Simulation summary

SrScZn3 in R-3m
functional: r²SCAN+rVV10
average volume per atom: 23.3 Å³/atom

AlBe$_2$CuTe$_4$ in I$\bar{4}$2m, No. 121, H$_{i}$ center
functional: r²SCAN+rVV10, against HSE06's band edges
donor ionization energy ΔE$_D$ from the conduction band edge: 1.73 eV
acceptor ionisation energy (E$_A$ − E$_V$): 0.60 eV
depth ΔE of the deepest defect level from the closer of E$_c$ and E$_v$: 0.60 eV
formation energy of interstitial H⁺ with the Fermi level at the valence band maximum: 1.43 eV

HfYN$_2$ in R$\bar{3}$m, No. 166
functional: DFT (r2SCAN)
formation enthalpy: -1.99 eV atom⁻¹

Al$_{12}$Mg in R$\bar{3}$, No. 148
functional: DFT (r2SCAN)
average volume per atom: 16.3 Å³/atom

NiSnO3 in R-3
functional: r²SCAN+U+rVV10
B$_0$: 188 GPa

SnVB$_2$O$_6$ in R$\bar{3}$, No. 148
functional: DFT (r2SCAN)
largest local moment: 2.28 μ_B
spontaneous magnetization: 0.00 T
lowest energy among non-FM spin configurations, referenced to FM: -3 meV per magnetic atom

K2B5C4N3 in Amm2
functional: r²SCAN+rVV10
mass per unit volume: 1.74 g/cc
cohesive energy: 6.17 eV atom⁻¹
density of states at the Fermi energy: 0.183 per eV per atom

Sn$_2$MgS$_3$ in Pnma, No. 62, In$_{Sn}$ center
functional: the study of a defect (r²SCAN+rVV10, against HSE06's band edges, with one trapped carrier's self-interaction removed)
formation energy of the dopant with the Fermi level at midgap: 0.35 eV